Computed values

Crystal & Symmetry & Functional & Result \\
\hline
SnMgCs$_2$Br$_6$ & Fm$\bar{3}$m, #225 & HSE06 hybrid DFT & computed least direct gap 3.48 eV; computed band gap with spin-orbit coupling 3.00 eV; computed least direct gap with spin-orbit coupling 3.42 eV \\
K3Y3PaS8 & R-3m & HSE06 hybrid DFT & computed least direct gap 1.80 eV \\
C12H13CsO9 & P-1 & r2SCAN+rVV10 & computed least direct gap 4.56 eV \\
Ge7Si9 & P1 & HSE06 hybrid DFT & computed least direct gap 1.12 eV; computed band gap with spin-orbit coupling 0.97 eV \\
AlCsP$_2$Se$_3$S$_4$ & C2, #5 & HSE06 hybrid DFT & computed least direct gap 3.17 eV; computed band gap with spin-orbit coupling 3.08 eV \\
ordered Sr$_{0.5}$Ca$_{0.5}$S & P6$_3$/mmc, #194 & HSE06 hybrid DFT & computed least direct gap 3.89 eV; computed band gap with spin-orbit coupling 3.18 eV \\
C12H14Br2I4N2Pb & P21/c & HSE06 hybrid DFT & computed least direct gap 2.84 eV; computed band gap with spin-orbit coupling 2.08 eV; computed least direct gap with spin-orbit coupling 2.08 eV \\
KOH·H$_2$O & P2$_1$/c, #14 & HSE06 hybrid DFT & computed least direct gap 6.32 eV; computed band gap with spin-orbit coupling 6.29 eV \\
Cu$_2$O$_5$Se & C2/c, #15 & r2SCAN+U & computed least direct gap 1.79 eV \\
Co$_3$AsO$_8$ & C2/m, #12 & r2SCAN+U & computed least direct gap 1.53 eV \\
MnKP & P4/nmm, #129 & HSE06 hybrid DFT & computed least direct gap 2.13 eV \\
C$_{17}$H$_{17}$N$_3$O & P2$_1$, #4 & HSE06 hybrid DFT & computed least direct gap 4.49 eV; computed band gap with spin-orbit coupling 4.49 eV \\
Au$_2$PtF$_6$ & P2$_1$/c, #14 & HSE06 hybrid DFT & computed least direct gap 1.81 eV; computed band gap with spin-orbit coupling 1.52 eV; computed least direct gap with spin-orbit coupling 1.67 eV \\
vanadyl selenite & P2$_1$/c, #14 & HSE06 hybrid DFT & computed least direct gap 3.29 eV \\
strontium mercury neptunium bromide (SrHgNpBr6) & P312 & HSE06 hybrid DFT & computed least direct gap 1.16 eV \\
SnInTe$_3$ & P$\bar{3}$1m, #162 & HSE06 hybrid DFT & computed least direct gap 0.98 eV; computed band gap with spin-orbit coupling 0.61 eV; computed least direct gap with spin-orbit coupling 0.74 eV \\